Computed values

r2SCAN+rVV10//rev-vdW-DF2 run on NH* + O* → OH* + N* on Mo(110) (remark: the same calculation in rev-vdW-DF2 missed its lab check) finished: activation barrier from the separately adsorbed reactants = 1.66 eV
LAK run on CrB-type ZrAl [#63], structure optimized with r2SCAN, axes chosen so that b > c > a finished: ballistic conductance per area (across the (111) plane) = 0.699 ×10¹⁵ S/m²
r2SCAN+rVV10 run on non-crystalline LaAlO3, reaction La-O + H2O → La-OH + H-O of one molecule with one La-O bond, one 2.22 Å bond screened for low saddle-point and product energies, nearest neighbours 6 O for the attacked La and 3 La for the leaving O, whose remaining bonds lie 118° and 127° from this one (remark: this method missed its lab check on reaction energies; a learned potential made the glass; other bonds change too; the search is unsure in glasses with a metal; the molecule falls apart with no barrier; the attacked bond doesn't fully break) finished: reaction energy (from the free gas and the empty glass, negative if favourable) = -1.80 eV
DFT-r2SCAN run on single Ru impurity in porous organosilicate glass (SiCOH) with methyl groups numbering two-thirds of the Si atoms, charge: +1, configurational average over supercells (remark: not checked against measurements; the glass is a bond-switching model; a saddle is unconfirmed) finished: barrier to migrate 10 Å from its lowest site = 0.90 eV
DFT (LDA) run on rutile-type TiO2–GeO2 superlattice with (110) interfaces, 2 and 2 cation planes in turn, stress-free, space group Pmma, the ideal rutile cell's axes a ≤ b, single domain at 0 K and fixed strain (remark: the same calculation in r2SCAN+rVV10 missed its lab check; the soft mode is very sensitive to the pseudopotentials; undoped rutile TiO2 comes out much too soft) finished: permittivity between fields of ±1 MV/cm (normal to the layers) = 26.5, polarization induced by 1 MV/cm (normal to the layers) = 2.26 μC/cm², energy density stored at 1 MV/cm (normal to the layers) = 1.13 J/cm³
PBEsol on r2SCAN+rVV10 geometries run on perovskite YScO3, stress-free, space group Pnma, pseudocubic axes a ≤ b ≤ c (remark: not checked against measurements) finished: mean Born effective charge of Y along a = 3.97 e, mean Born effective charge of Y along b = 3.97 e, mean Born effective charge of Y along c = 3.46 e, mean Born effective charge of Sc along a = 4.09 e, mean Born effective charge of Sc along b = 4.09 e, mean Born effective charge of Sc along c = 3.89 e
DFT (LDA) run on antipolar o-ZrO2 (Pbca) with 12.5% Y cation substitution compensated by 3.12% vacancies on the O sublattice, cell and ions relaxed to zero stress, single Zr28Y4O62 SQS cell finished: shortest edge of the pseudocubic cell = 5.050 Å, middle edge of the pseudocubic cell = 5.092 Å, longest edge of the pseudocubic cell = 5.188 Å
rev-vdW-DF2//r2SCAN+rVV10 run on amorphous SiO2 with 4.1 OH per nm², reaction ethanedithiol → C2H5S2* + H* (by S-H scission, opening one of the surface's Si-O bonds; ethanedithiol = 1,2-ethanedithiol), 1.45 nm² cell (remark: r2SCAN+rVV10 missed its lab check on barriers; one patch of a glass that a learned potential made; the slab has a lower form) finished: activation barrier (from the adsorbed state) = 1.46 eV, transition-state energy (relative to the separated reactants) = 0.58 eV
r2SCAN+rVV10 run on ferroelectric Pca2_1 Hf0.5Zr0.5O2(111) film sandwiched between Ru(0001) electrodes under short-circuit conditions, 6 cation planes thick, ordered alloy, hcp Ru strained to fit the film, abrupt single-domain model, polarization counted from cubic fluorite, polarized from bottom to top, with one added H atom just above cation plane 4 from the bottom (by its place in the cubic fluorite), one per 45 Å², neutral cell, planes counted from the interface that the polarization points away from (remark: not checked against measurements) finished: defect-induced band shift relative to the Fermi level in cation plane 1 = -0.07 eV, defect-induced band shift relative to the Fermi level in cation plane 2 = -0.19 eV, defect-induced band shift relative to the Fermi level in cation plane 3 = -0.32 eV, defect-induced band shift relative to the Fermi level in cation plane 4 = -0.45 eV, defect-induced band shift relative to the Fermi level in cation plane 5 = -0.42 eV, defect-induced band shift relative to the Fermi level in cation plane 6 = -0.08 eV
scalar-relativistic LDA run on two-atom system of uncharged W and Tl in free space, lowest state identified, atoms colliding head-on, vs. initial relative kinetic energy (remark: not checked against measurements; lacks spin-orbit coupling, which matters here) finished: distance of closest approach (at 1 eV) = 2.108 Å, distance of closest approach (at 3 eV) = 2.006 Å, distance of closest approach (at 10 eV) = 1.796 Å, distance of closest approach (at 30 eV) = 1.559 Å, distance of closest approach (at 100 eV) = 1.275 Å
DFT-PBEsol run on wurtzite AlN with In on 12.5% of the cation sites and La on 12.5% of the cation sites, stress-free, one quasi-random Al36In6La6N48 cell finished: static permittivity perpendicular to c (at fixed strain) = 11.63, static permittivity along c (at fixed strain) = 14.01
DFT-r2SCAN run on Hf3Cu4Ge2 [P-62m], r2SCAN structure finished: mean Fermi velocity = 3.47 ×10⁵ m/s
RPBE run on lone Ag adatom on a single pseudomorphic Ag layer supported on Ru(0001) (remark: the same calculation in r2SCAN+rVV10 missed its lab check on metal adatoms; the added element's arrangement is assumed) finished: adsorption energy from the free atom (negative if bound) = -1.588 eV
DFT-r2SCAN run on (20-25) boundary between twin-related grains of WC-type MoP (remark: not checked against measurements; a lower structure may exist; may depend on the cell's size) finished: grain boundary energy = 1.671 J/m², excess volume per area = 0.28 Å
ωB97X-D3(BJ) run on gaseous Mo(NtBu)2H2, name: bis(tert-butylimido)dihydridomolybdenum finished: zero-point energy = 7.335 eV
harmonic transition-state theory on RPBE//rev-vdW-DF2 run on reaction Rh(acac)(CO)2* → Rh(CH3C(O)CHC(CH2)O)(CO)2* + H* on Rh(111) precovered with 5.1 H per nm², 1.57 nm² cell, acac: acetylacetonate (remark: may be too fast, as any rise to the separated fragments isn't counted) finished: log10 of the forward rate constant in s⁻¹ (200 °C) = 7.2, log10 of the forward rate constant in s⁻¹ (300 °C) = 8.0, log10 of the forward rate constant in s⁻¹ (400 °C) = 8.7, log10 of the reaction probability per collision from the gas (300 °C, if the layer doesn't block it) = -5.2
DFT-r2SCAN run on a-InGaZnO4 (low density, 5.24 g/cc), O atom (bonded to 2 In and 2 Zn; 3.53 Å from the defect) at an O vacancy holding one H (charge +1; as H on metal; the missing O was bonded to 1 In, 1 Ga and 1 Zn; nearest metals In at 2.1 Å, Zn at 2.4 Å, Ga at 3.3 Å, In at 3.5 Å and Zn at 3.7 Å) (remark: not checked against measurements; a learned potential made the glass; includes a lasting rearrangement of the glass; without the cell's charged background, about 0.2 eV higher per unit of positive charge; with the core hole its sign may differ) finished: initial-state O 1s binding-energy shift (relative to its element's mean in the defect-free film) = -0.11 eV, initial-state O 1s binding-energy shift (relative to the same atom without the defect) = -0.57 eV
r2SCAN+rVV10 run on Si impurity replacing Hf at the 180° DW on (010) in the polar o-phase (Pca2_1) of HfO2, tetragonal motif maintained across the boundary, polar layers not offset, defect with charge 0 at (0, 0, 0) in the paraelectric parent cell, 53 Å² of boundary per defect finished: shortest bond of Si (at its best place at the wall) = 1.67 Å, Bader charge of Si (at its best place at the wall) = 3.30 e, shortest bond of Si (in its preferred domain) = 1.75 Å, Bader charge of Si (in its preferred domain) = 3.29 e
r2SCAN+rVV10 run on polar orthorhombic (Pca21) Hf0.5Zr0.5O2 with Y on 6.25% of the cation sites and compensating vacancies on 1.56% of the O sites, (111) film at +1% biaxial strain, one quasi-random Hf15Zr15Y2O63 cell, uniform polarization reversal with the polar and spacer layers swapping roles (remark: this method missed its lab check; real films switch at far lower fields) finished: intrinsic coercive field from the path's steepest slope (forward) = 9.6 MV/cm, intrinsic coercive field from the path's steepest slope (backward) = 7.8 MV/cm
transition-state theory with Eckart tunneling on ωB97M-V//ωB97X-D3(BJ) run on gas-phase formation of TiBr3Cl and HBr from TiBr4 and HCl by protonolysis (remark: this method missed its lab check on rates) finished: log10 of the reaction probability per collision (100 °C, high-pressure limit) = -11.7, log10 of the reaction probability per collision (200 °C, high-pressure limit) = -9.8, log10 of the reaction probability per collision (300 °C, high-pressure limit) = -8.5, log10 of the reaction probability per collision (400 °C, high-pressure limit) = -7.6
rev-vdW-DF2//r2SCAN+rVV10 run on (001)-(2×1) surface of Si, clean away from the reaction site, reaction H* + Cl* → HCl(g) (recombinative desorption) at the two atoms of one dimer (Si-H and Ge-Cl), surface cell area 2.36 nm² (remark: r2SCAN+rVV10 missed its lab check on barriers; no saddle was found) finished: activation barrier = 2.02 eV
rev-vdW-DF2 run on Pt(CH3)2(CO)* → Pt(CH3)2* + CO* on Si-terminated PtSi(011) (b < a < c) (remark: this method puts whole depositions too far uphill; a pose with a barely broken bond is lower) finished: reaction energy (each species adsorbed separately) = 0.01 eV
r2SCAN + T-matrix and Boltzmann transport run on zinc-blende GaP, arsenic replacing phosphorus, charge q = 0, n_def = 1×10²⁰ cm⁻³ (remark: this method missed its lab check) finished: mean phonon-defect scattering rate from the force-constant change alone (0.5 THz) = 0.00012 ns⁻¹, mean phonon-defect scattering rate from the force-constant change alone (1 THz) = 0.0022 ns⁻¹, mean phonon-defect scattering rate from the force-constant change alone (1.5 THz) = 0.016 ns⁻¹, mean phonon-defect scattering rate from the force-constant change alone (2 THz) = 0.095 ns⁻¹, mean phonon-defect scattering rate from the force-constant change alone (3 THz) = 3.5 ns⁻¹
DFT-HSE06 run on 4H-SiC, complex formed by boron replacing carbon and boron replacing carbon, most stable geometry for each charge state (remark: not checked against measurements) finished: relaxation volume (charge -1, Fermi level at the valence band top) = 9.7 Å³, relaxation volume (charge -1, Fermi level at the conduction band bottom) = 9.3 Å³, slope of the formation energy with tensile biaxial strain in the (001) plane (charge -1, Fermi level at the valence band top) = -170 meV/%, slope of the formation energy with tensile strain under uniaxial stress along [100] (charge -1, Fermi level at the valence band top, minimum over orientations) = -107 meV/%, slope of the formation energy with tensile strain under uniaxial stress along [100] (charge -1, Fermi level at the valence band top, maximum over orientations) = 12 meV/%